Q: What does r2SCAN+U+rVV10 give for Cs2W2O7 (cesium ditungstate) in No. 18?
A: The K_0 is 60 GPa.

Task: estimate the r2SCAN result for ZnBeSc(PO4)F4 in I-4m2.
Answer: K_0 146 GPa

Task: estimate the r2SCAN+rVV10 result for K3LiMgAlSbAs2 in Ibam.
Answer: K_0 29 GPa

Task: estimate the r2SCAN result for Ba4MgHf3O11 in Pmmm.
Answer: K_0 145 GPa

Task: estimate the r2SCAN result for Sc3ZrN (scandium zirconium nitride) in No. 221.
Answer: K_0 96 GPa

Q: What does r2SCAN give for Fr2Si4O9 in P63/m?
A: The K_0 is 101 GPa.

Task: estimate the r2SCAN result for K5Mo4SbO16 in P-1.
Answer: K_0 31 GPa

Q: What does r2SCAN give for Zr15WO9N16 in No. 146?
A: The K_0 is 199 GPa.

Task: estimate the r2SCAN result for Ta6Ni9Pt2CuCd2 in No. 99.
Answer: K_0 170 GPa

Q: What does r2SCAN give for Cs2K2Mg3F10 in I4/mmm?
A: The K_0 is 50 GPa.

Q: What does r2SCAN give for Si2C3H6 in No. 167?
A: The K_0 is 57 GPa.

Task: estimate the r2SCAN result for YAl3C3 (yttrium aluminum carbide) in No. 162.
Answer: K_0 147 GPa